Computed values

| Crystal | System | Method | Remark | Result |
|---|---|---|---|---|
| silicon (100)-(2×1) with a single hydrogen on each dimer atom | etch step (*Si)2SiF2 + HCl(g) → (*Si)SiClF2 + *SiH (HCl breaking the Si-Si back bond; once the site has reacted with 1 HF), surface unit cell of 1.18 nm² | RPBE//r²SCAN+rVV10 | not checked against measurements | adsorption energy of the unreacted molecule (negative = exothermic) 0.04 eV; ΔE_rxn (separated reactants → product) -0.18 eV |
| α-cristobalite SiO2(101) at a single-silanol coverage of 4.9 groups/nm² | etch step (*O)SiF3 + HCl(g) → *OH + SiClF3(g) (HCl breaking the last Si-O back bond), 1.63 nm² supercell | rev-vdW-DF2//r²SCAN+rVV10 | not checked against measurements | adsorption energy of the pre-reaction complex (negative if exothermic) -0.40 eV; energy of the separated products relative to the separated reactants 0.42 eV; ΔE (separated reactants → adsorbed products) 0.15 eV; desorption energy of the gas-phase product 0.27 eV |
| Cl-covered Ge(111) | reaction SiH2Cl2(g) + Cl* → H* + SiHCl3(g) (exchange with a surface group; the two bonds swap partners) at a surface Ge atom, 1.25 nm² cell | HSE06-D3(BJ)//r²SCAN+rVV10 with a CCSD(T) cluster correction | not checked against measurements | precursor-state adsorption energy before reaction (negative = bound) -0.29 eV; overall reaction energy, from separated reactants to separated products -0.32 eV; ΔE_rxn from the separated reactants to the adsorbed products, prior to desorption -0.69 eV; desorption energy of the gaseous product 0.37 eV |
| clean Si(001)-(2×1) with one Ge substituted at the closest like top-layer site that is not bonded to the reaction site | reaction SiH4(g) → SiH3* + H* (dissociative adsorption) at the two atoms of one dimer (bare Si and bare Si), surface cell area 2.36 nm² | rev-vdW-DF2//r²SCAN+rVV10 | not checked against measurements | precursor-state adsorption energy before reaction (negative = bound) -0.38 eV; reaction energy ΔE, separated reactants → product -2.02 eV |
| otherwise H-covered (000-1) surface of 4H-SiC | reaction NH3(g) → NH2* + H* (dissociative adsorption) at two neighbouring top atoms (bare C and bare C), surface cell area 0.98 nm² | rev-vdW-DF2//r²SCAN+rVV10 | not checked against measurements | precursor-state adsorption energy before reaction (negative = bound) -1.23 eV; reaction energy ΔE, separated reactants → product -3.08 eV |
| α-AlF3(01-12) with one extra AlF3 formula unit | ligand transfer F* + Sn(acac)2 → acac* + SnF(acac), which hands acac to the added Al atom (originally bonded to 5 F), surface unit cell of 1.92 nm² | HSE06-D3(BJ)//r²SCAN+rVV10 | not checked against measurements | adsorption energy of the unreacted molecule (negative = exothermic) -0.65 eV; ΔE_rxn (separated reactants → adsorbed products, before desorption) -2.06 eV; energy of reaction from isolated reactants to desorbed products, with the surface in its most stable structure found -0.90 eV |
| pristine (101) facet of anatase TiO2 | etch step CH3Cl(g) → CH3 (on 1 O) + Cl (on 1 Ti) (CH3Cl breaking its C-Cl bond), surface unit cell of 1.16 nm² | rev-vdW-DF2//r²SCAN+rVV10 | not checked against measurements | adsorption energy of the unreacted molecule (negative = exothermic) -0.51 eV; ΔE_rxn (separated reactants → product) -0.65 eV |
| hydroxylated α-Al2O3(0001), with 5.1 terminal OH and 5.1 bridging OH per nm² | reaction O-H* + Hf(NEtMe)4 → O-Hf(NEtMe)3* + HNEtMe (first ligand exchange), surface cell area 1.37 nm² | rev-vdW-DF2//r²SCAN+rVV10 | not checked against measurements | precursor-state adsorption energy before reaction (negative = bound) -0.76 eV; overall reaction energy, from separated reactants to separated products -1.27 eV; ΔE_rxn from the separated reactants to the separated products, at the most favourable site found -1.34 eV; ΔE_rxn from the separated reactants to the adsorbed products, prior to desorption -1.66 eV; desorption energy of the gaseous product 0.40 eV |